Calculated properties

Cd8TeSe7 (P3m1)
functional: PBE
energy of mixing from CdTe and CdSe in the P63mc structure: 5.560 meV/atom
hole mass (harmonic mean over directions): 0.164 m_e